First-principles data

| formula | space group | functional | result |
|---|---|---|---|
| GaInZnSe₃Te | P1 | SOGGA | hole mass (harmonic mean over directions) 0.253 m_e |
| ZnMg₂O₃ | Immm | r2SCAN meta-GGA | lattice constant a 2.992 Å; lattice constant b 4.223 Å; lattice constant c 8.963 Å; density 4.751 g/cm³; mean distance to the nearest neighbour 2.100 Å |